DFT results

[HSE06+D3] PF3 in Cm: computed least direct gap = 7.51 eV, density = 2.02 g/cm³, energy above competing phases = 29 meV/atom
[DFT-HSE06] kyanite-type Al2GeO5 in P-1, #2: computed least direct gap = 6.16 eV, computed band gap with spin-orbit coupling = 6.08 eV, density = 4.43 g/cm³, energy above competing phases = -17 meV/atom
[r2SCANh] O9Ta2V4 in C2/c, #15: computed least direct gap = 1.62 eV, computed band gap with spin-orbit coupling = 1.57 eV, density = 7.16 g/cm³, energy above competing phases = 19 meV/atom
[DFT-HSE06] Dy2Ti2O7 in Fd-3m (remark: 4f levels left out): computed least direct gap = 4.51 eV